Q: What does HSE06 ΔSCF on r²SCAN geometries give for O on P's site next to a vacancy of Ga in zinc-blende GaP (F-43m) (charge -2, atom: Ga with 1 O at 1.99 Å and 3 P at 2.38 to 2.40 Å, 2.0 Å from the defect) (remark: such values missed their lab check, which had only other elements; one k-point can split like atoms by about 0.3 eV; it probably gave Ga-O's shift in GaAs the wrong sign)?
A: The ΔEB(Ga 2p) relative to the perfect crystal is -0.03 eV.

Q: What does r²SCAN ΔSCF give for a Ga atom (with a share of the trapped electrons; neighbours O at 1.91, 1.91 and 2.05 Å; nearest metal Ga at 2.47 Å; 2.55 Å from the defect) at interstitial H (charge -1; as a hydroxyl; nearest metals Ga at 2.3 Å, Zn at 2.4 Å, Ga at 2.6 Å, Ga at 3.1 Å and Zn at 3.2 Å) in amorphous Ga-Zn oxide (Ga:Zn = 5:1) (remark: not checked against measurements; a learned potential made the glass; metals trap two of the electrons; without the cell's charged background, about 0.2 eV higher per unit of positive charge)?
A: The Ga 2p BE shift vs. mean Ga BE of the defect-free film is -0.46 eV.

Q: What does LAK ΔSCF on r²SCAN geometries give for a Ga atom (neighbours O at 1.79, 1.87, 1.87 and 2.00 Å; nearest metal In at 3.01 Å; 2.3 Å from the defect) at an O vacancy (charge +2; the missing O was bonded to 1 In and 3 Ga; nearest metals Ga at 2.2 Å, Ga at 2.3 Å, Ga at 2.3 Å, In at 2.7 Å and Ga at 3.0 Å) in amorphous In-Ga oxide (In:Ga = 1:1) (remark: not checked against measurements; a learned potential made the glass; without the cell's charged background, about 0.2 eV higher per unit of positive charge)?
A: The Ga 2p BE shift vs. mean Ga BE of the defect-free film is 0.46 eV.

Q: What does HSE06 ΔSCF on r²SCAN geometries give for a Ga atom (with a share of the trapped electrons; neighbours O at 1.86, 1.88 and 1.94 Å; nearest metal In at 3.07 Å; 1.67 Å from the defect) at an O vacancy (charge 0; the missing O was bonded to 2 In and 2 Ga; nearest metals Ga at 1.7 Å, In at 1.9 Å, Ga at 2.6 Å, In at 2.7 Å and Ga at 3.6 Å) in amorphous InGaZnO_x (In/Ga/Zn molar ratio 2/3/1) (remark: not checked against measurements; a learned potential made the glass)?
A: The Ga 2p BE shift vs. mean Ga BE of the defect-free film is -1.07 eV.

Q: What does LAK ΔSCF on r²SCAN geometries give for a Ga atom (neighbours O at 1.91, 1.92, 1.94 and 2.08 Å; H at 1.65 Å; nearest metal In at 3.15 Å; 1.65 Å from the defect) at an O vacancy holding one H (charge -1; as H on metal; the missing O was bonded to 1 In and 2 Ga; nearest metals Ga at 1.8 Å, Ga at 2.0 Å, In at 2.4 Å, Ga at 2.8 Å and In at 3.1 Å) in amorphous oxide of In and Ga in the atomic ratio 2:1 (remark: not checked against measurements; a learned potential made the glass; it may ionize in a larger cell; metals trap two of the electrons, and in HSE06 such forms are almost never as stable as charge +1; without the cell's charged background, about 0.2 eV higher per unit of positive charge)?
A: The Ga 2p BE shift vs. mean Ga BE of the defect-free film is -0.25 eV.

Q: What does LAK ΔSCF on r²SCAN geometries give for a Ga atom (with a share of the trapped electrons; neighbours O at 1.89, 1.94 and 1.99 Å; nearest metal Ga at 2.44 Å; 3.18 Å from the defect) at interstitial H (charge -1; as a hydroxyl; nearest metals Ga at 2.4 Å, Zn at 2.5 Å, Zn at 2.7 Å, Ga at 3.2 Å and Ga at 3.2 Å) in amorphous oxide of Ga and Zn in the atomic ratio 2:1 (remark: not checked against measurements; a learned potential made the glass; metals trap two of the electrons; without the cell's charged background, about 0.2 eV higher per unit of positive charge)?
A: The Ga 2p BE shift vs. mean Ga BE of the defect-free film is -0.26 eV.

Q: What does LAK ΔSCF on r²SCAN geometries give for a Ga atom (neighbours O at 1.81, 1.82 and 1.88 Å; H at 1.60 Å; nearest metal Ga at 3.14 Å; 1.6 Å from the defect) at interstitial H (charge -1; as H on metal; nearest metals Ga at 1.6 Å, Zn at 1.7 Å, Zn at 2.7 Å, Ga at 2.7 Å and Ga at 3.2 Å) in amorphous oxide of Ga and Zn in the atomic ratio 1:1 (remark: not checked against measurements; a learned potential made the glass; usually not the lowest form at this charge; includes a lasting rearrangement of the glass; without the cell's charged background, about 0.2 eV higher per unit of positive charge)?
A: The Ga 2p BE shift vs. mean Ga BE of the defect-free film is 0.17 eV.

Task: estimate the LAK ΔSCF on r²SCAN geometries result for a Ga atom (with a share of the trapped electrons; neighbours O at 1.84, 1.85 and 1.86 Å; nearest metal Ga at 2.43 Å; 1.61 Å from the defect) at an O vacancy (charge 0; the missing O was bonded to 2 Ga and 1 Zn; nearest metals Ga at 1.5 Å, Ga at 1.6 Å, Zn at 2.4 Å, Ga at 3.3 Å and Zn at 3.5 Å) in amorphous InGaZnO_x (In/Ga/Zn molar ratio 1/3/6) (remark: not checked against measurements; a learned potential made the glass).
Answer: Ga 2p BE shift vs. mean Ga BE of the defect-free film -0.65 eV

Task: estimate the LAK ΔSCF on r²SCAN geometries result for a Ga atom (neighbours O at 1.82, 1.89 and 1.90 Å; H at 1.56 Å; nearest metal Zn at 2.83 Å; 1.56 Å from the defect) at interstitial H (charge -1; as H on metal; nearest metals Ga at 1.6 Å, Ga at 2.4 Å, Zn at 3.0 Å, Zn at 3.2 Å and Zn at 3.3 Å) in amorphous oxide of Ga and Zn in the atomic ratio 1:2 (remark: not checked against measurements; a learned potential made the glass; usually not the lowest form at this charge; includes a lasting rearrangement of the glass; without the cell's charged background, about 0.2 eV higher per unit of positive charge).
Answer: Ga 2p BE shift vs. mean Ga BE of the defect-free film -0.20 eV

Q: What does r²SCAN ΔSCF on HSE06 geometries give for a Ga atom (bonded to 3 N at 1.94 to 1.98 Å; 1.9 Å from the defect's centre; 4.0 Å into the Al0.25Ga0.75N from the interface at the N face (000-1) of Al0.25Ga0.75N) at an N vacancy (charge +1; 3.3 Å into the Al0.25Ga0.75N from the interface at the N face (000-1) of Al0.25Ga0.75N) in a stack of Si3N4 on the polar faces of Al0.25Ga0.75N (remark: atoms' shifts narrowly missed their lab check; one small model of the interface)?
A: The Ga 2p binding energy shift referenced to the average in the interior of defect-free Al0.25Ga0.75N is 0.45 eV.

Q: What does r²SCAN ΔSCF on HSE06 geometries give for a Ga atom (bonded to 3 As at 2.45 to 2.57 Å and 1 S at 2.52 Å; bonded to the added S; 2.6 Å into the In0.5Ga0.5As from the interface) at an As dangling bond (backed by one As, one Ga and one In) with S in place of the As (charge 0; 1.3 Å into the In0.5Ga0.5As from the interface) in a stack of Al2O3/As-terminated In0.5Ga0.5As(001) (remark: atoms' shifts narrowly missed their lab check; one small model of the interface; the alloy is an ordered stand-in)?
A: The ΔEB(Ga 2p) relative to the same atom in the defect-free system is 0.11 eV.

Task: estimate the HSE06 ΔSCF result for a Ga atom (bonded to 5 O at 1.81 to 2.21 Å; 3.7 Å from the defect's centre; 0.9 Å into the amorphous InGaZnO4 from the interface) at C on O's site with added H (charge +7; 4.6 Å into the amorphous InGaZnO4 from the interface) in a stack of non-crystalline Al2O3 layer over a non-crystalline InGaZnO4 underlayer (remark: atoms' shifts narrowly missed their lab check; one small model of the interface; includes a wider rearrangement of the stack; an unsure alignment; atoms move off their sites).
Answer: ΔEB(Ga 2p) relative to the same atom in the defect-free system 1.85 eV

Task: estimate the r²SCAN ΔSCF result for a Ga atom (neighbours O at 1.93, 1.96, 2.04 and 2.08 Å; H at 1.57 Å; nearest metal Ga at 2.98 Å; 1.57 Å from the defect) at an O vacancy holding two H (charge +2; as one H on metal and a hydroxyl; the missing O was bonded to 3 Ga; nearest metals Ga at 1.8 Å, Ga at 2.3 Å, Ga at 2.7 Å, Ga at 3.0 Å and Ga at 3.0 Å) in amorphous oxide of In and Ga in the atomic ratio 1:2 (remark: not checked against measurements; a learned potential made the glass; without the cell's charged background, about 0.2 eV higher per unit of positive charge).
Answer: Ga 2p BE shift vs. mean Ga BE of the defect-free film 0.33 eV

Task: estimate the PBEsol ΔSCF on HSE06 geometries result for a Ga atom (bonded to 2 O at 1.83 to 1.85 Å and 2 N at 1.87 to 1.99 Å; bonded to the added N; 1.0 Å into the amorphous InGa3Zn2O8 from the interface) at an O vacancy with 2 N in place of 2 O beside it (charge 0; 0.2 Å into the amorphous InGa3Zn2O8 from the interface) in a stack of non-crystalline HfO2 layer over a non-crystalline InGa3Zn2O8 underlayer (remark: atoms' shifts narrowly missed their lab check; one small model of the interface; includes a wider rearrangement of the stack; atoms move off their sites).
Answer: ΔEB(Ga 2p) relative to the same atom in the defect-free system -0.36 eV, initial-state Ga 2p binding energy shift relative to the same atom in the defect-free structure 0.04 eV and screening part of the defect-induced Ga 2p core-level shift (same atom, with vs. without the defect) -0.40 eV

Q: What does LAK ΔSCF on r²SCAN geometries give for a Ga atom (with a share of the trapped electrons; neighbours O at 1.85, 1.89 and 1.95 Å; nearest metal In at 2.53 Å; 4.82 Å from the defect) at interstitial H (charge -1; as a hydroxyl; nearest metals Ga at 2.2 Å, Ga at 2.4 Å, In at 2.7 Å, In at 3.0 Å and Ga at 3.2 Å) in amorphous oxide of In and Ga in the atomic ratio 1:5 (remark: not checked against measurements; a learned potential made the glass; metals trap two of the electrons, and in HSE06 such forms are almost never as stable as charge +1; includes a lasting rearrangement of the glass; without the cell's charged background, about 0.2 eV higher per unit of positive charge)?
A: The Ga 2p BE shift vs. mean Ga BE of the defect-free film is -0.39 eV.

Task: estimate the LAK ΔSCF on r²SCAN geometries result for the metal atom (of those within 4 Å) whose 1s level changes most at interstitial H (charge +1) in amorphous In-Ga-Zn oxide (In:Ga:Zn = 1:3:2) (remark: not checked against measurements; a learned potential made the glass; without the cell's charged background, about 0.2 eV higher per unit of positive charge; some sites include a lasting rearrangement of the glass).
Answer: ΔEB(Ga 2p) relative to the Ga average in the defect-free film (mean of 15 sites where the atom is Ga) 0.39 eV, Ga 2p CLS (min. of 15 Ga sites, site BE minus average Ga BE in the defect-free film) -0.04 eV, Ga 2p core-level binding energy shift relative to the Ga average in the defect-free film (maximum over 15 sites where the atom is Ga) 0.81 eV, ΔEB(In 3d) relative to the In average in the defect-free film (mean of 5 sites where the atom is In) 0.22 eV, In 3d CLS (min. of 5 In sites, site BE minus average In BE in the defect-free film) -0.06 eV and In 3d core-level binding energy shift relative to the In average in the defect-free film (maximum over 5 sites where the atom is In) 0.44 eV

Q: What does HSE06 ΔSCF on r²SCAN geometries give for the (C_O + Hf_Ga) complex in monoclinic gallium oxide (charge -1, on the Ga site with 6 O at 1.94 to 2.08 Å and the O site with 4 Ga at 1.87 to 2.08 Å, atom: Ga with 1 C at 1.92 Å and 5 O at 1.93 to 2.48 Å, 1.9 Å from the defect) (remark: such values missed their lab check, which had only other elements)?
A: The Ga 2p binding energy shift with respect to the corresponding site in the pristine bulk is -1.13 eV and the ΔEB(Ga 2p) relative to the perfect-crystal Ga site average is -1.17 eV.

Q: What does HSE06 ΔSCF on r²SCAN geometries give for a Ga atom (neighbours O at 1.83, 1.84, 1.92 and 2.01 Å; H at 1.79 Å; nearest metal Ga at 2.99 Å; 1.79 Å from the defect) at an O vacancy with one H 2.1 Å away (charge -1; as H on metal; the missing O was bonded to 1 In and 3 Zn; the metals nearest to the vacant site are Zn at 1.6 Å, Zn at 1.9 Å, In at 2.0 Å, Zn at 2.7 Å and Zn at 3.3 Å) in amorphous In-Ga-Zn oxide (In:Ga:Zn = 3:1:1) (remark: not checked against measurements; a learned potential made the glass; it may ionize in a larger cell; metals trap two of the electrons, and in HSE06 such forms are almost never as stable as charge +1; without the cell's charged background, about 0.2 eV higher per unit of positive charge)?
A: The Ga 2p BE shift vs. mean Ga BE of the defect-free film is -0.27 eV.

Task: estimate the HSE06 ΔSCF result for a Ga atom (bonded to 3 N at 1.87 Å; 2.4 Å from the defect's centre; 6.0 Å into the Al0.25Ga0.75N from the interface at the N face (000-1) of GaN) at an N vacancy (charge +3; 6.1 Å into the Al0.25Ga0.75N from the interface at the Ga face (0001) of GaN) in a stack of Al0.25Ga0.75N grown pseudomorphically on GaN(0001) (remark: atoms' shifts narrowly missed their lab check; one small model of the interface; the alloy is an ordered stand-in; includes this model's interface dipole).
Answer: Ga 2p binding energy shift referenced to the average in the interior of defect-free GaN 2.02 eV

Q: What does LAK ΔSCF on r²SCAN geometries give for a Ga atom (with a share of the trapped electrons; neighbours O at 1.87, 1.88 and 1.88 Å; nearest metal Ga at 2.40 Å; 2.48 Å from the defect) at an O vacancy holding one H (charge -1; as H on metal; the missing O was bonded to 1 In and 2 Ga; nearest metals Ga at 1.7 Å, Ga at 2.1 Å, Ga at 2.5 Å, In at 3.2 Å and In at 3.4 Å) in amorphous In-Ga-Zn oxide (In:Ga:Zn = 1:2:1) (remark: not checked against measurements; a learned potential made the glass; metals trap two of the electrons, and in HSE06 such forms are almost never as stable as charge +1; includes a lasting rearrangement of the glass; without the cell's charged background, about 0.2 eV higher per unit of positive charge)?
A: The Ga 2p BE shift vs. mean Ga BE of the defect-free film is -0.96 eV.